| Compound | Case | Functional | Remark | Isotropic HFCC of magnesium-25 [MHz] | Axial component b of the ²⁵Mg hyperfine tensor (A_∥ = A_iso + 2b) [MHz] |
|---|---|---|---|---|---|
| rock salt magnesium monoxide | Hg incorporated on the Mg sublattice (Hg_Mg), charge +1, spin 1/2, about D4h symmetry, nucleus: Mg with 6 O at 1.99 to 2.12 Å, 4.28 Å from the atom with the most spin, mean of 2 alike | PBEsol on HSE06 geometries | the isotropic part lacks core polarization | 0.35 | 0.00 |